## nickel (Fm-3m), O atom adsorption on the (111) surface, unreconstructed vicinal (557), A-type steps, 12.0 Å terraces, one O per 7.3 Å of step, O in an hcp site at the step, bound to 2 edge and 1 terrace Ni atoms
PBEsol results
vertical distance above the unrelaxed step edge: 1.09 Å
lateral position relative to the bulk-terminated step edge (lower-terrace side positive): -0.59 Å
minimum O-Ni distance: 1.79 Å

## the transition state of the gas-phase ligand exchange PtCl2(CO)2 + Zn(C2H5)2 → Pt(C2H5)Cl(CO)2 + Zn(C2H5)Cl, singlet path
ωB97X-D3(BJ) results
r_Zn–Cl (forming bond): 2.52 Å
Mayer's bond order for the nascent zinc-chlorine bond: 0.31

## methylated amorphous SiO2 as a model for SiOCH, with 2.8 Si–CH3 nm⁻² and 1.4 OH nm⁻², reaction O-[C3H9Si]* + RuCpEt(CO)2 → O-Ru(C5H5)(CO)2* + [C3H9Si]Et (RuCpEt(CO)2 = dicarbonyl(cyclopentadienyl)(ethyl)ruthenium) at a full inhibitor layer of (dimethylamino)trimethylsilane (bound by SiMe3(NMe2) + H* → SiC3H9* + C2H7N; 0.7 per nm²), 1.45 nm² periodic slab, gas held at 10 Pa
transition-state theory on optB88-vdW//r2SCAN+rVV10 results
remark: not checked against measurements; a higher saddle may lie on the way; a spectator ligand has slipped on or left its metal; one patch of a glass that a learned potential made; the slab may have a lower form; with estimated vibrations
log₁₀ of the net reaction rate per surface site (s⁻¹) at 150 °C, side reactions ignored: -35.1
log₁₀ of the net reaction rate per surface site (s⁻¹) at 250 °C, side reactions ignored: -28.7
log₁₀ of the net reaction rate per surface site (s⁻¹) at 350 °C, side reactions ignored: -24.4

## substitutional Ti_Hf defect in an o-Hf0.5Zr0.5O2 stack with TiN(111) contacts on both sides and 5.6×10¹⁴ cm⁻² of additional O, in Hf0.5Zr0.5O2 (orthorhombic), d = 7.7 Å from the electrode surface plane at interface 1, site coordinated to 7 O, 6.3×10¹³ defects per cm²
r2SCAN results
remark: one site in one model
shortest bond distance from the Ti atom, to a neighboring O: 2.03 Å

## HfSiO4 (I41/amd), Y on Hf's site, charge -1, atom: Hf with 8 O at 2.09 to 2.33 Å, 3.6 Å from the defect
r2SCAN ΔSCF results
remark: such values missed their lab check, which had only other elements; the frozen core may make Hf's shifts 10 to 20% too large
Hf 4f core-level shift (CLS) referenced to the ideal bulk crystal: -0.33 eV
initial-state term of ΔE_B(Hf 4f) (defective minus perfect crystal): -0.34 eV
screening contribution to the Hf 4f binding-energy shift with respect to the pristine crystal: 0.01 eV

## gas-phase dissociative ionization e⁻ + SiF2(SMe) → SiF(SMe) + F⁺ + 2 e⁻
r2SCAN-D4//ωB97X-D3(BJ) results
remark: not checked against measurements
thermodynamic threshold (T = 0 K): 22.38 eV

## TiN(001)/amorphous HfO2/TiN(001) with an excess of 5.2 O atoms nm⁻², Ti atom (bonded to 5 N at 2.05 to 2.13 Å; 2.2 Å from the defect's centre; 2.0 Å into the electrode from the electrode's outer plane) at an N vacancy (4.3 Å into the electrode from the electrode's outer plane) in a stack
r2SCAN ΔSCF results
remark: atoms' shifts narrowly missed their lab check; one small model of the interface; the stack has a lower, rebuilt form; includes a wider rearrangement of the stack
ΔE_B(Ti 2p) relative to the same atom in the defect-free system: -0.49 eV

## fully OH-covered 4H-SiC(0001) with one OH on each top Si site, HfCl4 adsorbed, 0.98 nm² periodic slab model
ωB97M-V//r2SCAN+rVV10 results
remark: not checked against measurements; on the hexagonally stacked one of this polytype's two terraces
molecular adsorption energy, E(surface + molecule) − E(surface) − E(molecule): -1.27 eV

## amorphous In-Ga-Zn-O (In:Ga:Zn = 10:1:1), Ga atom (with a share of the trapped electrons; neighbours O at 1.84, 1.88 and 1.91 Å; nearest metal In at 2.86 Å; 1.61 Å from the defect) at an O vacancy holding one H (charge -1; as H on metal; the missing O was bonded to 3 In; nearest metals Ga at 1.6 Å, In at 2.1 Å, In at 2.1 Å, In at 2.2 Å and In at 3.9 Å)
HSE06 ΔSCF on r2SCAN geometries results
remark: not checked against measurements; a learned potential made the glass; it may ionize in a larger cell; metals trap two of the electrons, and in HSE06 such forms are almost never as stable as charge +1; without the cell's charged background, about 0.2 eV higher per unit of positive charge
Ga 2p binding energy relative to the average for gallium in the defect-free film: -0.39 eV

## gaseous [Mg(NEt2)2]2
PBE0-D3(BJ) results
r_min(Mg–N), centre to ligand: 1.923 Å
longest Mg–N distance from central atom to ligand: 2.105 Å
IAO partial charge of the central Mg atom: 1.54 e
Bader charge of the central Mg atom: 1.69 e
through-space distance between the two central atoms: 2.865 Å

## monoclinic zirconia, O-O pair (O_{i}–O_{i}), global-minimum configuration found for each charge state
DD-r2SCAN results
remark: the supercell may bias an open shell's anisotropy; not checked against measurements
slope of defect formation energy vs. (001) biaxial tensile strain, charge state +1, Fermi level at VBM: -72 meV/%
strain derivative of the defect formation energy under uniaxial tension along [100], charge state +1, Fermi level at the VBM: -14 meV/%

## copper (Fm-3m), Si-P complex formed by replacing two Cu atoms with one Si and one P, supercell of 108 sites, pair distance 3.70 Å, ideal sites 3.57 Å apart, 4 shared host neighbours
PBEsol on rescaled r2SCAN geometries results
remark: the same calculation in r2SCAN missed its lab check on indium's pairs in Cu and Ag; may not be converged with the k-mesh
binding energy (positive for attraction): -0.024 eV

## bare Ru(0001), reaction [C3H9OSi]* + Hf(NMe2)4 → NMe2* + [C3H9OSi]Hf(NMe2)3* (Hf(NMe2)4 = tetrakis(dimethylamido)hafnium) at a full inhibitor layer of methoxytrimethylsilane (bound by SiMe3(OMe) → SiC4H11O* + ½ H2; 2.5 per nm²), less one molecule per cell,, 1.57 nm² cell
optB88-vdW//r2SCAN+rVV10 results
remark: not checked against measurements; from a constrained structure, not a true saddle
apparent activation energy relative to the separated reactants: 0.08 eV
ΔE‡ (from the adsorbed state): 1.21 eV

## bilayer of PtSSe (S-Pt-Se from the bottom) on H-MoTe2 in AbA BaC stacking, registry given bottom first, anions in caps, strained to a shared lattice constant a
optB86b-vdW results
remark: not checked against measurements
absolute VBM position (referenced to the vacuum above): -4.774 eV
vacuum-aligned CBM (top-side vacuum reference): -4.312 eV

## bare a-Al2O3, reaction AlCl3(PMe3)2* + 3 H* (on O) → Al vacancy holding 3 H + AlCl3(PMe3)2(g) at a top Al atom (originally bonded to 3 O), in-plane supercell area: 1.11 nm2
HSE06-D3(BJ)//r2SCAN+rVV10 results
remark: not checked against measurements; a state may be metastable; one patch of a glass that a learned potential made
energy required for desorption of the etch product: 1.87 eV

## CHC overlayer on ScSi(010) (mixed Sc/Si termination, c < a < b), periodic surface cell of 1.16 square nanometres
RPBE//rev-vdW-DF2 results
remark: not checked against measurements; the surface itself rearranges; at best metastable in rev-vdW-DF2; lies above a mixture of thinner and denser layers in rev-vdW-DF2
integral formation energy per adsorbate at 8.6 nm⁻², CH4(g)/H2(g) references: 4.27 eV

## reaction Al(CH3CH(CH2)CH3)2* → Al(CH3CH(CH2)CH3)* + CH3CH(CH2)CH3* on Al-terminated θ-CuAl2(001)
rev-vdW-DF2 results
remark: this method missed its lab check
reaction barrier measured from the adsorbed reactant: 0.18 eV

## aluminum at the coincidence-lattice interface of molybdenum (110) with the titanium-terminated (111) face of TiN, most energetically favourable site, 1 impurity atom per 0.98 nm², cell matching 14:13, misorientation 0.8°, strain on TiN 0.2%/-2.7%
r2SCAN results
remark: an idealized interface, with no sites tried inside the TiN
d_min(Al-Mo) at the Al solute: 2.70 Å
d_min(Al-Ti) at the Al solute: 2.75 Å
d_min(Al-N) at the Al solute: 3.57 Å
Bader charge on the Al solute atom: 0.53 e
local magnetic moment of the Al solute from Hirshfeld analysis: 0.00 Bohr magnetons
Al solute Voronoi volume: 16.3 Å^3

## amorphous Si3N4 with 4.3×10¹⁴ cm⁻² NH2 and 4.3×10¹⁴ cm⁻² NH, tris(dimethylamino)silane adsorbed, 1.16 nm² periodic slab model
transition-state theory on ωB97M-V//r2SCAN+rVV10 results
remark: not checked against measurements; one patch of a glass that a learned potential made; the reference surface relaxed to a lower form; the slab has a lower form
Arrhenius desorption activation energy of the intact molecule at 250 °C: 0.80 eV
lg(k_des/s⁻¹), molecular desorption, T = 150 °C: 8.6
lg(k_des/s⁻¹), molecular desorption, T = 250 °C: 10.4
lg(k_des/s⁻¹), molecular desorption, T = 350 °C: 11.7
lg(k_des/s⁻¹), molecular desorption, T = 450 °C: 12.5

## amorphous In-Ga-Zn oxide (In:Ga:Zn = 1:1:4), In atom (neighbours O at 2.11, 2.18, 2.21, 2.21, 2.22 and 2.53 Å; nearest metal Zn at 2.91 Å; 3.64 Å from the defect) at an O vacancy holding one H (charge 0; as H on metal; the missing O was bonded to 2 In and 2 Zn; nearest metals In at 1.9 Å, In at 2.2 Å, Zn at 2.3 Å, Zn at 2.5 Å and In at 3.5 Å)
HSE06 on r2SCAN geometries results
remark: a learned potential made the glass; it may ionize in a larger cell; this form is never the stable one in HSE06
integrated s spin density within the atom's PAW sphere: 0.001 electrons
α minus β p-electron population in the atom's PAW sphere: 0.001 electrons
d spin density integrated over the atom's PAW sphere: 0.000 electrons

## amorphous GaZnO_x (Ga/Zn = 1/5), O atom (bonded to 3 Zn; 3.59 Å from the defect) at interstitial H (charge -1; as a hydroxyl; nearest metals Zn at 2.4 Å, Zn at 2.4 Å, Zn at 2.6 Å, Zn at 2.6 Å and Zn at 3.3 Å)
r2SCAN results
remark: not checked against measurements; a learned potential made the glass; it may ionize in a larger cell; metals trap two of the electrons, and in HSE06 such forms are almost never as stable as charge +1; includes a lasting rearrangement of the glass; without the cell's charged background, about 0.2 eV higher per unit of positive charge; with the core hole its sign may differ
initial-state ΔBE(O 1s) vs. the O mean in the defect-free film: -0.86 eV
initial-state O 1s core-level binding energy shift relative to the same atom in the defect-free structure: -0.15 eV

## amorphous InGaZnO4 (cooled at 270 K/ps), O atom (bonded to 1 In and 2 Ga; 2.63 Å from the defect) at an O vacancy holding one H (charge +1; as H on metal; the missing O was bonded to 2 In and 1 Zn; nearest metals Zn at 1.9 Å, In at 2.1 Å, In at 2.3 Å, Ga at 3.2 Å and Ga at 3.3 Å)
r2SCAN results
remark: such values missed their lab check; a learned potential made the glass
¹⁷O C_Q: 5.27 MHz
electric field gradient asymmetry parameter: 0.46

## *CH3CH2C(O)CCHCHCH → *CH3CH2C(O)CCHCHC + *H over Co(0001)
rev-vdW-DF2 results
remark: not checked against measurements
surface reaction energy ΔE, each adsorbate in its own cell: -0.10 eV

## native oxide of molybdenum, modeled as amorphous MoO3 with 4.1 OH per nm², reaction O-H* + Ru(acac)3 → O-Ru(acac)2* + Hacac (Ru(acac)3 = tris(acetylacetonato)ruthenium), 1.46 nm² periodic slab, gas held at 10 Pa
transition-state theory on rev-vdW-DF2//r2SCAN+rVV10 results
remark: this method missed its lab check on sticking probabilities; an upper limit; from a constrained structure, not a true saddle; one patch of a glass that a learned potential made; with estimated vibrations
log10 of the reaction probability at 250 °C: -4.8